DFT results

3C-carborundum (F-43m), F at the C position (F_C), ground-state configuration in each charge state
functional: DD-r²SCAN
remark: not checked against measurements
relaxation volume in charge state +1 with the Fermi level at the valence band maximum: 4.3 Å³
relaxation volume at charge +1, Fermi level at the bottom of the conduction band: 4.0 Å³
biaxial strain coefficient of the defect formation energy ((001) plane, tensile positive), lowest value over all orientations, charge state +1, Fermi energy at the valence-band edge: -177 meV/%
(dE_f/dε_∥)_max over orientations, (001) biaxial strain, tension positive, q = +1, EF = E_VBM: 101 meV/%
minimum ∂E_form/∂ε over orientations, uniaxial tension along [110] with lateral relaxation, charge state +1, Fermi level at Ev: -94 meV/%
max. dE_f/dε over orientations (uniaxial stress ∥ [110], tensile ε > 0, q = +1, EF = E_VBM): 106 meV/%